Calculated properties

DD-PBE0 on HSE06 geometries run on wurtzite GaN, complex of a Ca-on-Ga substitution and a Sn-on-Ga substitution, charge +1, spin 1/2, about C1 symmetry finished: net spin on all the Ca atoms = 0.04 electrons, net spin on all the Ga atoms = -0.02 electrons, net spin on all the N atoms = 0.98 electrons, net spin on all the Sn atoms = 0.00 electrons